DFT results

| compound | symmetry | functional | result |
|---|---|---|---|
| Sn₂CaP₂ | R3̄m | r2SCAN+rVV10 | average QTAIM atomic volume of Ca 13.9 Å^3; average QTAIM atomic volume of Sn 24.0 Å^3; average QTAIM atomic volume of P 29.6 Å^3 |
| WV | Cmmm | r2SCAN | average QTAIM atomic volume of V 11.1 Å^3; average QTAIM atomic volume of W 18.1 Å^3 |
| InCoMg₂ | Cmcm | r2SCAN | average QTAIM atomic volume of Mg 7.6 Å^3; average QTAIM atomic volume of Co 31.0 Å^3; average QTAIM atomic volume of In 30.5 Å^3 |
| AgBrCl₆ | P1̄ | r2SCAN+rVV10 | average QTAIM atomic volume of Ag 18.8 Å^3; average QTAIM atomic volume of Br 21.3 Å^3; average QTAIM atomic volume of Cl 27.0 Å^3 |
| NpNaPo₂ | R3̄m | r2SCAN+rVV10 | average QTAIM atomic volume of Na 10.4 Å^3; average QTAIM atomic volume of Np 25.1 Å^3; average QTAIM atomic volume of Po 52.1 Å^3 |
| PbLiF₃ | R3c | r2SCAN | average QTAIM atomic volume of Li 2.7 Å^3; average QTAIM atomic volume of Pb 19.9 Å^3; average QTAIM atomic volume of F 12.9 Å^3 |
| GaRuCoTa | F4̄3m | r2SCAN | average QTAIM atomic volume of Ta 13.1 Å^3; average QTAIM atomic volume of Co 12.5 Å^3; average QTAIM atomic volume of Ru 17.7 Å^3; average QTAIM atomic volume of Ga 12.3 Å^3 |
| Sr7CaMn3Ti5O24 | Cm | r2SCAN+U | average QTAIM atomic volume of Sr 15.1 Å^3; average QTAIM atomic volume of Ca 11.9 Å^3; average QTAIM atomic volume of Mn 6.6 Å^3; average QTAIM atomic volume of Ti 6.6 Å^3; average QTAIM atomic volume of O 12.1 Å^3 |
| TaCo₂Te₆ | C2/m | r2SCAN+rVV10 | average QTAIM atomic volume of Co 11.9 Å^3; average QTAIM atomic volume of Ta 15.3 Å^3; average QTAIM atomic volume of Te 31.3 Å^3 |
| MgY₄ | I4/mmm | r2SCAN | average QTAIM atomic volume of Y 29.7 Å^3; average QTAIM atomic volume of Mg 32.2 Å^3 |
| Ag₅Br₅Cl₂ | P1̄ | r2SCAN+rVV10 | average QTAIM atomic volume of Ag 18.9 Å^3; average QTAIM atomic volume of Br 29.1 Å^3; average QTAIM atomic volume of Cl 26.6 Å^3 |
| Sr2YRh4Sn3 | P-4m2 | r2SCAN | average QTAIM atomic volume of Sr 19.3 Å^3; average QTAIM atomic volume of Y 16.1 Å^3; average QTAIM atomic volume of Rh 25.4 Å^3; average QTAIM atomic volume of Sn 24.0 Å^3 |